Computed values

DFT (PBEsol) run on L12 Mg3In, neutral In self-interstitial, 32-atom cell, In-rich finished: ΔEf = 2.15 eV
DFT (PBE) run on face-centered cubic Ru, neutral monovacancy, 27-atom cell, from the pure elements (remark: doubtful: it includes the strain energy of another functional's geometry) finished: ΔEf = 2.14 eV
vdW-DF-cx run on MnCl2 (Ccce), neutral Mn vacancy, 24-atom cell, Mn-rich (remark: doubtful: it includes the strain energy of another functional's geometry) finished: ΔEf = 2.95 eV
WC run on Al2PAs (P-4m2), neutral Al-on-P antisite, 32-atom cell, from the pure elements (remark: doubtful: it includes the strain energy of another functional's geometry) finished: ΔEf = 4.03 eV
PET-OMat-S (machine-learned potential) run on K2GeAs2 (Ibam), neutral As vacancy, 30-atom cell, from the pure elements finished: ΔEf = 1.17 eV
DFT (PBE) run on BaZrO3 (I4/mcm), neutral H interstitial, 30-atom cell, from the pure elements finished: ΔEf = 2.16 eV
revPBE run on InGaAsP (Pmm2), neutral Ga-on-As antisite (next to 4 Ga), 24-atom cell, from the pure elements (remark: doubtful: it includes the strain energy of another functional's geometry) finished: ΔEf = 2.14 eV
DFT (PBEsol) run on HfTi2GeO8 (C222), neutral O vacancy (next to 1 Hf and 2 Ti), 36-atom cell, from the pure elements finished: ΔEf = 5.54 eV
DFT (PBE) run on ZnCdSe2 (R3m), neutral Cd vacancy, 28-atom cell, from the pure elements (remark: doubtful: it includes the strain energy of another functional's geometry) finished: ΔEf = 2.50 eV
PW91 run on TiNbRu2 (Fm-3m), neutral Ti vacancy, 32-atom cell, from the pure elements (remark: doubtful: it includes the strain energy of another functional's geometry) finished: ΔEf = 1.57 eV
PET-OMAD-S (machine-learned potential) run on Sn6As3I2Cl (C2/m), neutral I vacancy, 36-atom cell, from the pure elements finished: ΔEf = 1.72 eV
DFT (PBEsol) run on FePdSi4 (R-3m), neutral Si vacancy (7-fold site), 24-atom cell, from the pure elements finished: ΔEf = 1.51 eV
MACE-MPA-0+D3(BJ) (machine-learned potential) run on WSSe, neutral S-on-W antisite in a sheet, 36-atom cell, from the pure elements finished: ΔEf = 3.84 eV
DFT (r2SCAN) run on La2Al2I (P63/mmc), neutral I self-interstitial, 40-atom cell, from the pure elements (remark: doubtful) finished: ΔEf = 0.63 eV
PET-OMAD-S (machine-learned potential) run on MoNiP (P-62m), neutral P vacancy (3-fold site), 27-atom cell, from the pure elements finished: ΔEf = 3.19 eV
r2SCAN+rVV10 run on SnPt2S3Se3 (P3m1), neutral Sn interstitial, 36-atom cell, from the pure elements (remark: doubtful: it includes the strain energy of another functional's geometry) finished: ΔEf = 1.28 eV